DFT results

r²SCAN predicts that ordered BaZr0.5Ti0.5O3 (P4/mmm) (1/1 SL) has a density ρ of 6.113 g cm⁻³, a mean NN distance of 2.180 Å, a lattice parameter a of 4.118 Å, a c lattice constant of 8.166 Å, an avg. distance from Ti to its 6 NNs of 2.020 Å and an avg. distance from Zr to its 6 NNs of 2.086 Å.